At the ωB97M-V/SMD//B3LYP-D4 level, the intermediate in the aqueous cleavage of the Si-H bond of Si(BH3⁻)(SiH3)(OH)-H (a cluster model of silicon with boron) by HF (3 further explicit waters, etchant at 1 mol/L, associative path; at this point: adduct) shows a Si-H Wiberg bond order (bond to the leaving group) of 0.78, an intrinsic atomic orbital charge on the central Si of 0.86 e, an intrinsic atomic orbital charge on the leaving H of -0.29 e and a Si-F Wiberg bond order (new bond) of 0.32.

According to LAK on r2SCAN geometries, an O atom (bonded to 1 In and 3 Zn; 3.17 Å from the defect) at an O vacancy holding one H (charge +1; as H on metal; the missing O was bonded to 1 In, 1 Ga and 1 Zn; nearest metals In at 1.8 Å, Zn at 2.5 Å, Ga at 2.6 Å, In at 3.2 Å and Zn at 3.4 Å) in amorphous multicomponent oxide with In, Ga and Zn cations in a mole ratio of 1:1:4 (remark: such values missed their lab check; a learned potential made the glass) has a quadrupole coupling C_Q of ¹⁷O of 0.48 MHz.

At the RPBE//rev-vdW-DF2 level, formation of cyclo[CH2CH2CH2CH2CH]* and H* from cyclo[CH2CH2CH2CH2CH2]* on the Mo(321) facet (remark: the reactant is unbound in this method, so this means little) shows an activation barrier from the adsorbed reactant of 0.58 eV.

At the HSE06 level, Y on Al's site next to interstitial H in wurtzite AlN in P63mc (in its lowest form at each charge) (remark: not checked against measurements) shows a lowest principal value of the elastic dipole (positive if it expands the crystal) (charge +1, Fermi level at the valence band top) of 16.7 eV, a middle principal value of the elastic dipole (positive if it expands the crystal) (charge +1, Fermi level at the valence band top) of 17.3 eV and a highest principal value of the elastic dipole (positive if it expands the crystal) (charge +1, Fermi level at the valence band top) of 21.0 eV.

According to rev-vdW-DF2, platinum adatoms on the (111) face of platinum (1.29 nm² cell) (remark: lies above a mixture of thinner and denser layers in rev-vdW-DF2) has a work function (9.3 per nm²) of 5.71 eV, a mean Bader charge per adsorbate (9.3 per nm²) of -0.04 e, a work function (11.7 per nm²) of 5.78 eV and a mean Bader charge per adsorbate (11.7 per nm²) of -0.04 e.

According to PBEsol on r2SCAN+rVV10 geometries, a free-standing (110) film of 7 cation layers cut from rock salt (Fm-3m) MgO (bare) (remark: not checked against measurements) has a surface energy (mean of both faces) of 2.37 J/m2, an energy relative to the bulk rock salt (Fm-3m) phase of 523.9 meV per cation and a magnitude of the difference between its faces' vacuum levels of 0.00 eV.

At the CCSD(T)//ωB97X-D3(BJ) level, the gas-phase ion-pair dissociation e⁻ + CoCl2(NH2) → CoCl(NH2)⁺ + Cl⁻ + e⁻ (remark: not checked against measurements; a ground state's spin is unsure) shows a thermochemical threshold energy at 0 K of 8.02 eV.

According to transition-state theory on PBE0-D3(BJ), the gas-phase reaction Te(OEt)2 → TeH(OEt) + MeCHO (remark: not checked against measurements) has a log10 of the high-pressure rate constant in s⁻¹ (200 °C) of -5.8, a log10 of the high-pressure rate constant in s⁻¹ (300 °C) of -2.4 and a log10 of the high-pressure rate constant in s⁻¹ (400 °C) of 0.0.